Calculated properties

Formula	Space group	Case	Method	Remark	Result
the aqueous conversion of [Sn(H3SiO4)(OH)4(H2O)]⁻ (octahedral, singlet, ligand bound by 1 O, protonated at O ×3) to [Sn(H3SiO4)(OH)4]⁻ (trigonal bipyramidal, singlet, ligand bound by 1 O, protonated at O ×3)	-	balanced by liquid water; ligand, in any protonation state: silicate	LC-ωPBE-D3(BJ)/SMD//B3LYP-D4 with no outer waters	not checked against measurements	standard Gibbs energy change at 25 °C 1.3 kJ/mol
non-crystalline In-Zn oxide of metal composition In:Zn = 2:1	-	In atom (bonded to 6 O; 2.93 Å from the defect) at an O vacancy holding two H (charge +2; as one H on metal and a hydroxyl; the missing O was bonded to 1 In and 2 Zn; nearest metals Zn at 1.7 Å, In at 2.1 Å, Zn at 2.5 Å, In at 3.4 Å and In at 3.5 Å)	HSE06 on r2SCAN geometries	such values missed their lab check, which had only other elements; a learned potential made the glass	quadrupole coupling C_Q of ¹¹⁵In -225 MHz
polar orthorhombic (Pca21) HfO2 with Gd on 6.25% of the cation sites and compensating vacancies on 1.56% of the O sites	-	clamped to the polar phase's (001) plane at +2% biaxial strain, in its own lowest orientation, one quasi-random Hf30Gd2O63 cell	r2SCAN+rVV10	not checked against measurements; 4f levels left out	calculated band gap (counting any defect levels) 3.86 eV
α-Al2O3	R-3c	Ca on Al's site next to Ga on Al's site, charge 0, spin 1/2, about C1 symmetry, nucleus: Ga with 5 O at 1.84 to 2.10 Å, part of the defect, 2.3 Å from the atom with the most spin	PBEsol on HSE06 geometries	the isotropic part lacks core polarization	isotropic ⁶⁹Ga hyperfine coupling a -41.8 MHz; axial ⁶⁹Ga hyperfine coupling b (A∥ = a + 2b) -0.77 MHz
BH₂F on Rh(100)	-	-	detailed balance with unit sticking on r2SCAN+rVV10//rev-vdW-DF2	the same calculation in rev-vdW-DF2 missed its lab check on binding energies; some starts fell apart, so it may be short-lived	log10 of the desorption rate constant in s⁻¹ (200 °C) 12.4; log10 of the desorption rate constant in s⁻¹ (300 °C) 12.5; log10 of the desorption rate constant in s⁻¹ (400 °C) 12.5
non-crystalline ZnSnO₃	-	reaction Zn-O + H2O → Zn-OH + H-O of one molecule with one Zn-O bond, for cleavage of one typical Zn–O bond of length 2.06 Å, Zn center bound to 5 O, departing O bound to 2 Sn and 2 Zn, angles at O of 104°, 109° and 110° to the bond	r2SCAN on r2SCAN+rVV10 geometries	barely checked against measurements; a learned potential made the glass; other bonds change too; probably about 0.2 eV too low, to judge by coupled cluster on molecules; the search is unsure in glasses with a metal; the highest of 2 saddles; the H passes by way of another atom; a higher saddle may lie on the way	activation barrier (from the molecule's lowest state beside the bond) 0.34 eV
SiH₂Cl₂ + GeH₂ → GeH₃SiHCl₂ (insertion, gas phase)	-	-	CCSD(T)//ωB97X-D3(BJ)	-	reaction enthalpy at 298 K -175.5 kJ/mol
amorphous In-Ga-Zn oxide (In:Ga:Zn = 2:3:1)	-	In atom (bonded to 6 O; 3.99 Å from the defect) at an O vacancy holding one H (charge +1; as H on metal; the missing O was bonded to 2 In and 2 Ga; nearest metals Ga at 1.9 Å, Ga at 2.2 Å, In at 2.4 Å, In at 2.4 Å and Zn at 3.5 Å)	HSE06 on r2SCAN geometries	such values missed their lab check, which had only other elements; a learned potential made the glass; the sign means little, as η is near 1	quadrupole coupling C_Q of ¹¹⁵In 137 MHz